With rev-vdW-DF2, we obtain for a (10-10) slab of Li4SrBi2 (R-3m, No. 166) (6.9 Å thick film) (remark: doubtful: it includes the strain energy of another functional's geometry) an E_surf of 0.8 J/m². With r2SCAN+SOC, we obtain for WPt5 (Cmmm) a mean density of states in a window of roughly ±0.2 eV centred on E_F of 0.811 states/eV per atom. With r2SCAN+D3(BJ), we obtain for the F_S defect (site 1 of 2) in tantalum disulfide (R-3m, No. 166) (1 out of 16) a substitution energy E_sub of -1.8 eV. With GGA-PBEsol, we obtain for the Vac_In^{0} defect in CoNiInSb (Pmma, No. 51) (relative to the pure elements, supercell of 32 atoms) a ΔE_f of 2.7 eV. Calculations on the Vac_Pd^{0} defect in Sc3RuPd2 (P4/mmm, No. 123) (24 atoms/cell) with MS0 yield a mean density of states in a window of roughly ±0.4 eV centred on E_F of 0.510 states/eV per atom. Calculations on the Sb_Te defect (site 3 of 4) in Cd6SSeTe4 (P3m1, No. 156) (1 out of 12) with DD-RSH-CAM yield a theoretical electronic gap between occupied and empty levels of 0.000 eV. Calculations on Cl substituting for O in La3YO6 (P-6m2) (1 in 18) with MGGAC yield a theoretical maximum gap around the Fermi energy of 2.321 eV and a theoretical electronic gap between occupied and empty levels of 0.000 eV. With TM, we obtain for Nb2VS6 (P-31m, No. 162) (remark: doubtful: it includes the strain energy of another functional's geometry) an excess enthalpy over a mechanical mixture of P-3m1 VS2 and P-3m1 NbS2 of 7.378 meV/atom. Calculations on ordered V6MoSi0.5Ge0.5 (Fm-3, No. 202) with GGA-PBEsol yield a formation energy of -0.2 eV per atom. Calculations on the Zr_Ta defect in TaPd (P4/nmm, No. 129) (1 out of 16) with HSE yield a substitution energy E_sub of -0.6 eV. With PET-OMat-S (machine-learned potential), we obtain for a (1 0 0) slab of Ni3In (I4/mmm, No. 139) (3.8 Å thick film) an E_surf of 1.5 J/m². Calculations on a (1 0 0) slab of TiCu8 (I4/mmm, No. 139) (7.7 Å thick film) with HSE yield a theoretical band gap E_g of 0.0 eV. With GGA-PBEsol, we obtain for the Y_Ca defect in ordered Ba0.5Ca0.5S (P6_3/mmc, No. 194) (1 out of 8) a substitution energy E_sub of 0.0 eV. With PBEsol+DMFT, we obtain for Co11Pb4Si (Pm-3m, No. 221) a largest lasting magnetic moment of any d shell in the paramagnetic regime of 1.788 μB, a largest instantaneous d-electron local moment of 1.924 μB and a quasiparticle mass enhancement 1/Z of 2.104. Calculations on the S_P defect (site 5 of 7) in ordered In0.875Ga0.125P0.875As0.125 (Pm, No. 6) (1 out of 14) with r²SCAN yield a unit cell dimension a of 7.173 Å, a cell parameter along the b axis of 4.199 Å, a cell length c of 13.55 Å, a mean distance between the dopant and its 4 nearest neighbours of 2.633 Å and a relative variation of the volume per atom of 0.575 %. With r²SCAN, we obtain for a (1 0 0) slab of Pt2Ni5 (C2/m, No. 12) (7.9 Å thick film) an E_surf of 2.4 J/m². Calculations on Nb substituting for W (next to 8 W) in TaW3 (P4/mmm) (1 in 24) with MACE-MPA-0 (machine-learned potential) yield a substitution energy E_sub of 0.0 eV. Calculations on Ir3Ni (Pmmm, No. 47) with HSE yield a mean density of states in a window of roughly ±0.4 eV centred on E_F of 0.807 states/eV per atom. With HSE, we obtain for Hf3ZrMn2GaSb2 (Amm2) (remark: not the ground state) a magnetic moment of 0.8 μB/atom. Calculations on the (110) surface of FeBi2F8 (C2/m) (11.5 Å film) with HSE yield a highest spin magnetic moment among all atomic sites of 3.602 μB. With HSE, we obtain for ZnRhF6 (R-3, No. 148) a highest spin magnetic moment among all atomic sites of 0.693 μB. With r2SCAN+rVV10, we obtain for a (11-20) slab of CoNi2InSb (P-6m2, No. 187) (8.2 Å thick film) a mean density of states in a window of roughly ±0.2 eV centred on E_F of 0.632 states/eV per atom, a spin polarization around the Fermi energy of -17.58 % and a highest spin magnetic moment among all atomic sites of 1.576 μB. With B3LYP, we obtain for Cs2SrCdAs2 (P-4m2, No. 115) a theoretical band gap E_g of 1.4 eV. Calculations on a (11-20) slab of TlAsTe2 (R3m, No. 160) (4.2 Å thick film) with BEEF-vdW (remark: doubtful: it includes the strain energy of another functional's geometry) yield an E_surf of 0.1 J/m².